Calculated properties

- CaIrPtSi₂ in Cmme, Ru(Ir), 1 in 6: MS1 (remark: doubtful: it includes the strain energy of another functional's geometry) ΔE_sub 0.45 eV
- HfCoSi in Pnma, Pd(Co), 1 in 8: HSE ΔE_sub -0.79 eV
- ScSCl in Pmmn, Ga(Sc), 1 in 8: HSE06+D3(BJ) (remark: doubtful: it includes the strain energy of another functional's geometry) ΔE_sub 4.45 eV
- SrYGa₄ in I4̄m2, Ba(Sr), 1 in 5: PET-MAD-S 1.6 (machine-learned potential) ΔE_sub 0.36 eV
- Sr₃Cu₂Ga₇ in C2/m, Ni(Cu), 1 in 6: PET-OMat-S (machine-learned potential) ΔE_sub -0.28 eV
- rock-salt ScSe in Fm-3m, Zn substituting for Sc, 1 in 16: r²SCAN ΔE_sub 2.28 eV
- Pt5S4Se3Te3 in P1, As substituting for S (site 4 of 4), 1 in 8: rVV10 ΔE_sub 0.36 eV
- MgCd₄Te₅ in R3m, S(Te) (site 5 of 5), 1 in 20: GGA-PBEsol ΔE_sub -0.45 eV
- CaGa₄O₇ in C2/c, Ge(Ga) (site 1 of 2), 1 in 8: HSE ΔE_sub 2.76 eV
- Cu2Al2S3Te in C2, Sb substituting for Te, 1 in 4: r²SCAN ΔE_sub 1.55 eV
- In₂Ga₅As₂Sb₅ in Imm2, P(As), 1 in 4: r²SCAN ΔE_sub 0.09 eV
- fct CoPt, Lu(Pt), 1 in 16: GGA-PBEsol ΔE_sub -0.42 eV
- GeS₂ in Pc, B(Ge) (site 5 of 6), 1 in 12: MACE-MPA-0 (machine-learned potential) ΔE_sub 0.51 eV
- Tb₃Mn₃Ga₂Si in P31m, Al(Ga), 1 in 6: GGA-PBEsol ΔE_sub 0.70 eV
- SrAuAs in P6̄m2, Hg(Au) (site 2 of 2), 1 in 12: r²SCAN+SOC (remark: doubtful: it includes the strain energy of another functional's geometry) ΔE_sub 0.97 eV
- SrInAlGe₂ in P3m1, Ga(Al), 1 in 9: r²SCAN ΔE_sub 0.21 eV